r²SCAN run on copper zinc tantalum oxide CuZn7Ta16O48 (space group C2/m, no. 12), (010) slab finished: γ_surf = 1.15 J m-2
PBEsol run on Ta6B4C5 (space group C2/m) finished: volume per atom = 10.0 A^3/atom
r2SCAN+rVV10 run on La3GaSe6 (space group Cmc21) finished: formation energy from the elements = -1.93 eV atom⁻¹
r²SCAN run on Zr3HfSr2Ba2O12 (space group Pm, no. 6) finished: formation energy from the elements = -3.60 eV atom⁻¹
HSE06 run on potassium silver bismuth telluride K4AgBiTe (space group R3m, no. 160) finished: theoretical band gap = 0.99 eV
r²SCAN run on Pa-Ta compound PaTa2 (space group I4/mmm, no. 139) finished: net magnetization = 0.00 μB per atom
r2SCAN+rVV10 run on potassium magnesium mercury sulfide K2MgHg2S4 (space group Ibam, no. 72) finished: theoretical band gap = 2.49 eV
PBEsol run on Th2Cr2C3 (space group C2/m) finished: shear modulus = 74 GPa, Young modulus = 193 GPa